Ag3 Al1 Ca2 Zn4 in P-4m2 by DFT (r2SCAN) => zz component of the Ca electric-field-gradient tensor in its principal axis system 1.44 ×10²¹ V/m², electric field gradient asymmetry η at the calcium nucleus 0.04, unsigned quadrupole coupling constant (QCC) of Ca 1.42 MHz, frequency of the uppermost Ca NQR line 0.305 MHz, zz component of the Al electric-field-gradient tensor in its principal axis system -1.09 ×10²¹ V/m², electric field gradient asymmetry η at the aluminum nucleus 0.00
Ga1 Ge5 Mn6 Y1 in P-6m2 by DFT (r2SCAN) => net spin moment 0.00 μB/atom
Ba3CrO6 in Cmc21 by r²SCAN shifted to the HSE06 gap => refractive index n$_a$ at 589 nm 2.63, refractive index n along [010] at λ = 589 nm 2.36, refractive index along the c axis at 589 nm 2.81
CdCo2F6 in P-31m by r²SCAN+U => mean Bader effective charge Q$_B$ of Cd 1.54 e, mean Bader effective charge Q$_B$ of Co 1.55 e, mean Bader effective charge Q$_B$ of F -0.77 e